Q: What does r²SCAN give for Ti2MnIr2PdAl2 (P-4m2) (remark: metallic, and in good metals electrons carry most of the heat)?
A: The ratio of bulk to shear moduli (K/G) is 2.19, the longitudinal sound velocity is 5.82 km/s, the shear-wave speed cs is 3.10 km/s, the Debye-averaged speed of sound is 3.46 km/s, the Debye temperature TD is 429 K and the amorphous limit of the lattice thermal conductivity is 1.2 W/(m K).

Q: What does r²SCAN give for MgAu5As (P4/mmm)?
A: The avg. Bader charge (Mg) is 1.66 e, the avg. Bader charge (Au) is -0.36 e and the avg. Bader charge (As) is 0.16 e.

Q: What does r²SCAN give for tetragonal ScNi2Si3 (I4/mmm)?
A: The formation enthalpy is -0.68 eV/atom.

Task: estimate the r2SCAN+rVV10 result for Ba2SiSe4 (P21/m).
Answer: elastic constant C11 54.4 GPa, elastic constant C12 13.8 GPa, elastic constant C13 25.5 GPa, elastic constant C22 65.9 GPa, elastic constant C23 18.3 GPa and elastic constant C33 59.0 GPa

Q: What does r2SCAN+rVV10 shifted to the HSE06 gap give for monoclinic CsAgTe2 (C2/m)?
A: The calculated onset–gap separation (E_onset − E_gap) is 0.17 eV, the direct absorption onset at α = 10 μm⁻¹ is 1.62 eV, the absorption coefficient at 589 nm from direct transitions is 15 per μm and the limiting efficiency of a 0.5-micrometre-thick solar cell based on the direct absorption spectrum is 24.2 %.

Task: estimate the r²SCAN result for Y3RuO6 (R-3).
Answer: yttrium electric field gradient (Vzz) -3.56 ×10²¹ V/m² and yttrium electric field gradient (EFG) asymmetry parameter 0.85

Q: What does r²SCAN give for tetragonal YMg4Ag5 (P4/mmm)?
A: The formation enthalpy is -0.22 eV/atom.

Q: What does r²SCAN give for orthorhombic ScHf2Ni4Si4 (Immm)?
A: The rigidity modulus is 113 GPa, the elastic modulus (E) is 279 GPa, the Poisson's ratio σ is 0.23, the mass per unit volume is 8.09 g/cc, the inverse volume compressibility is 173 GPa and the universal anisotropy is 0.05.

Q: What does r²SCAN give for trigonal LaYAg2Sn2 (P3m1)?
A: The resistivity × MFP, worst axis is 192 ×10⁻¹⁶ Ω m².

Task: estimate the r2SCAN+U+rVV10 result for cubic Cs2PbNiCl6 (Fm-3m).
Answer: calculated lowest direct bandgap 2.68 eV and calculated band gap in the presence of spin-orbit coupling 2.47 eV

Q: What does r²SCAN give for tetragonal La2NiPt3Ga4 (P-4m2)?
A: The absorption cross section per unit volume of a small sphere in water from 400 to 700 nm is 22 μm²/μm³ and the absorption cross section per unit volume of a small sphere in water from 700 to 1350 nm is 6.0 μm²/μm³.

Task: estimate the r²SCAN result for HfNiIr (P63/mmc).
Answer: partial DOS of Hf 5d states at EF per eV and Hf atom 0.30, partial DOS of Ni 3d states at EF per eV and Ni atom 0.52 and partial DOS of Ir 5d states at EF per eV and Ir atom 0.55

Q: What does r²SCAN give for ZnSnAsP (Cc)?
A: The arsenic electric field gradient (Vzz) is -17.0 ×10²¹ V/m², the arsenic electric field gradient (EFG) asymmetry parameter is 0.55, the magnitude of the As quadrupole coupling constant is 128 MHz, the As NQR frequency ν_NQR (highest line) is 67.0 MHz, the phosphorus electric field gradient (Vzz) is -6.37 ×10²¹ V/m² and the phosphorus electric field gradient (EFG) asymmetry parameter is 0.71.

Q: What does r²SCAN give for orthorhombic Sr3Pd3Sb (Cmcm)?
A: The plasma energy is 2.45 eV, the rms Fermi velocity ⟨v_F²⟩^(1/2) is 3.11 ×10⁵ m/s, the interconnect figure of merit ρλ is 28.3 ×10⁻¹⁶ Ω m², the ωp,min is 1.73 eV, the plasma frequency along the direction where it is highest is 2.96 eV and the resistivity scaling figure of merit ρλ for the best axis is 20.8 ×10⁻¹⁶ Ω m².

Q: What does r²SCAN give for tetragonal Sc4Ru5Sn (P4/mmm)?
A: The electron occupation of the 5p subshell per tin atom is 2.5 and the barycentre of the filled part of the Sn 5p band referenced to the Fermi energy is -3.90 eV.

Task: estimate the r2SCAN shifted to the HSE06 gap result for monoclinic Eu2(CN2)Cl2 (C2/m).
Answer: RI (long-wavelength limit) 1.89, electronic contribution to the dielectric constant 3.58, refractive index at 589 nm 1.96, long-wavelength birefringence 0.212, double refraction for 589 nm light 0.226 and Vd 14

Task: estimate the r²SCAN result for Cs5KF6 (C2/m).
Answer: potassium electric field gradient (Vzz) -0.18 ×10²¹ V/m², potassium electric field gradient (EFG) asymmetry parameter 0.76, magnitude of the K quadrupole coupling constant 0.262 MHz and K NQR frequency ν_NQR (highest line) 0.143 MHz

Task: estimate the r2SCAN+U result for monoclinic Ag3PuBr7 (Cm).
Answer: magnitude of ms(Pu) with SOC 3.94 μB

Q: What does r²SCAN give for orthorhombic Y5ZrZn6 (Cmmm)?
A: The K0 is 71 GPa.

Task: estimate the r2SCAN+rVV10 result for tetragonal MnTl2SnPo4 (I-42m).
Answer: average on-site plus induced spin moment μs per Mn 5 μB

Q: What does r²SCAN give for tetragonal Ca2Ni4RhAs3 (P-4m2)?
A: The shortest Ni–As distance is 2.32 Å, the shortest Ni–Rh distance is 2.41 Å and the shortest Ca–Ni distance is 3.08 Å.

Q: What does r2SCAN shifted to the HSE06 gap give for monoclinic Rb2Zn3F8 (C2/m)?
A: The RI (long-wavelength limit) is 1.43, the electronic contribution to the dielectric constant is 2.05, the refractive index at 589 nm is 1.44, the long-wavelength birefringence is 0.009, the double refraction for 589 nm light is 0.010 and the Vd is 92.

Q: What does r²SCAN give for Ca2Pd2Zn (C2/c)?
A: The magnitude of the Pd quadrupole coupling constant is 202 MHz, the Pd NQR frequency ν_NQR (highest line) is 56.3 MHz, the zinc electric field gradient (Vzz) is -5.83 ×10²¹ V/m², the zinc electric field gradient (EFG) asymmetry parameter is 0.29, the magnitude of the Zn quadrupole coupling constant is 17.2 MHz and the Zn NQR frequency ν_NQR (highest line) is 5.07 MHz.

Q: What does r²SCAN give for SrZnIn (P-6m2)?
A: The magnitude of the Zn quadrupole coupling constant is 28.3 MHz, the Zn NQR frequency ν_NQR (highest line) is 8.48 MHz, the indium electric field gradient (Vzz) is 17.1 ×10²¹ V/m², the indium electric field gradient (EFG) asymmetry parameter is 0.00, the magnitude of the In quadrupole coupling constant is 319 MHz and the In NQR frequency ν_NQR (highest line) is 53.2 MHz.